{"formula": "ordered Ga0.5Al0.5As0.5Sb0.5", "sg": "#25", "xc": "GAM", "volume [Å³/atom]": 28}
{"formula": "Ca2ZnO2ClBr", "sg": "#107", "case": "using the Sr2ZnO2ClBr cell parameters", "xc": "r²SCAN", "mean distance to the closest neighbouring atom [angstrom]": 2.385, "mean distance d_avg of the 4 nearest atoms from the Ca site [angstrom]": 2.529}
{"formula": "ZrAg2Au", "sg": "#139", "xc": "r²SCAN", "remark": "without LO-TO splitting", "highest-frequency Γ mode without LO–TO splitting [cm-1]": 190}
{"formula": "Na2MgSnSe4", "sg": "I-4", "xc": "GGA-PBEsol", "volume [Å³/atom]": 29}
{"formula": "Ir2Si3", "sg": "P-3m1", "xc": "revTPSS", "formation enthalpy [eV atom⁻¹]": -0.5}
{"formula": "Rb2YScS4", "sg": "#164", "xc": "optB86b-vdW", "calculated min. direct gap [eV]": 2.495}
{"formula": "CaYZn4", "sg": "#71", "xc": "GGA-PBEsol", "formation enthalpy [eV atom⁻¹]": -0.3}
{"formula": "ordered Mo0.5W0.5O3", "sg": "#2", "xc": "GGA-PBEsol", "electron effective mass m* [m0]": 0.72}
{"formula": "Ge2Si", "sg": "#156", "xc": "PET-MAD-S 1.6 (machine-learned potential)", "formation enthalpy [eV atom⁻¹]": 0.0}
{"formula": "CuTlI4", "sg": "#82", "xc": "PET-OMat-S+D3(BJ) (machine-learned potential)", "c44 [GPa]": 11.24, "VRH Poisson's ratio": 0.267, "polycrystalline longitudinal sound velocity [km/s]": 2.057, "isotropic aggregate V_S [km/s]": 1.159, "θ_D from elastic constants [K]": 115.4}
{"formula": "ordered MgTe0.25S0.5Se0.25", "sg": "#25", "xc": "optB88-vdW", "volume [Å³/atom]": 27}
{"formula": "ordered CdS0.25Se0.75", "sg": "#31", "xc": "PET-OMAD-S (machine-learned potential)", "softest optical mode frequency at q = 0 (negative if unstable) [cm-1]": 31.58}
{"formula": "CoAuAg2", "sg": "#160", "case": "using the PtAuAg2 cell parameters", "xc": "GGA-PBEsol", "calculated bandgap energy [eV]": 0.0}
{"formula": "ordered Zr0.75Ti0.25TaSi", "sg": "#107", "xc": "HSE", "density of states within about 0.4 eV of the Fermi energy [states/eV per atom]": 0.327, "highest Γ-point phonon frequency of the simulation cell [cm-1]": 377.9, "enthalpy of mixing ΔH_mix from the P4/nmm end members ZrTaSi and TiTaSi [meV atom⁻¹]": 13.48}
{"formula": "Al3As2Sb", "sg": "#156", "xc": "PET-OMAD-S (machine-learned potential)", "remark": "without LO-TO splitting", "highest-frequency Γ mode without LO–TO splitting [cm-1]": 354}
{"formula": "K3TaO8", "sg": "#121", "xc": "GGA-PBEsol", "bulk modulus K [GPa]": 35}